Simulation summary

## Fr2KYBr6 (francium potassium yttrium bromide) (Fm-3m, #225)
DFT-r2SCAN results
lattice parameter a: 11.80 angstrom
calculated density: 4.257 g/cm³
mean nearest-neighbour distance: 3.094 angstrom

## Zn3InAlSe6 (R3)
r2SCAN+D4 results
mean electronic dielectric constant ε∞: 6.187
n_avg (long-wavelength limit, mean over directions): 2.487

## Sn2Cs2Cl5I (Amm2, #38)
DFT-r2SCAN results
calculated band gap: 1.5 eV

## BaLa2Se3 (barium lanthanum selenide) (P-3m1, #164)
optB88-vdW results
remark: without LO-TO splitting
highest phonon wavenumber at q = 0 (without LO–TO splitting): 184 cm-1

## HfMoGe (hafnium molybdenum germanide) (Pnma, #62), +1.5% [010] uniaxial strain
DFT-HSE06 results
calculated band gap: 0.0 eV

## Na2H2I3Br (Fmm2)
DFT-r2SCAN results
conduction-band effective mass: 0.30 m₀

## NiAuPb2 intermetallic (P-3m1, #164), -2.4% isotropic strain within the (10-10) plane
PET-MAD-S 1.6 (machine-learned potential) results
volume per atom: 21 Å^3/atom

## As2ZrO5 (Cmc21, #36)
DFT-HSE06 results
calculated min. direct gap: 3.871 eV